DFT results

According to PBEsol + dilute-defect thermodynamics, an added Zr atom in ZrSi in Cmcm (having taken the site of one Si, which it pushed off) (remark: not checked against measurements; may not be converged with the cell's size) has an effective formation energy at low temperature (stoichiometric crystal) of 8.09 eV.